DFT results

Q: What does r2SCAN on HSE06 geometries give for a chlorine-on-oxygen substitution (ClO) in monoclinic zirconium(IV) oxide (space group No. 14) (charge +2, spin 1/2, on the O site with 3 Zr at a mean 2.09 Å, about C1 symmetry, nucleus: Zr with 6 O at 2.03 to 2.20 Å and 1 Cl at 2.48 Å, 4.2 Å from the atom with the most spin) (remark: this charge is never the stable one)?
A: The CQ(⁹¹Zr) is -29.6 MHz and the spin-up minus spin-down electron count in the atom's Voronoi cell is -0.001 electrons.

Task: estimate the DD-PBE0 on HSE06 geometries result for a copper-on-hafnium substitution (CuHf) in hafnium zirconate (space group No. 7) (polar orthorhombic phase, Hf and Zr in alternate (001) planes, charge +1, spin 2, about C1 symmetry, nucleus: Zr with 7 O at 2.04 to 2.30 Å, 3.62 Å from the atom with the most spin) (remark: not checked against measurements; this charge is never the stable one; a lower, rearranged state exists).
Answer: CQ(⁹¹Zr) 20.2 MHz

Q: What does DD-PBE0 on HSE06 geometries give for a vacancy of O in ZrSiO4 (space group I41/amd) (charge -1, spin 1/2, about Cs symmetry, nucleus: Zr with 7 O at 2.21 to 2.37 Å, with the most spin) (remark: not checked against measurements)?
A: The CQ(⁹¹Zr) is 42.0 MHz.